Formula	Case	Theory	Remark	log10 of the rate constant for non-dissociative desorption in s⁻¹ at 150 °C
a-SiO2 with a surface OH coverage of 4.1 per nm²	(cyclopentadienyl)tris(dimethylamido)hafnium adsorbed on a full inhibitor layer of acetic acid (bound by AcOH + OH* → C2H3O2* + H2O; 3.4 per nm²), supercell area of 1.45 nm²	transition-state theory on rev-vdW-DF2//r2SCAN+rVV10	not checked against measurements; one patch of a glass that a learned potential made; the slab has a lower form; with estimated vibrations	12.1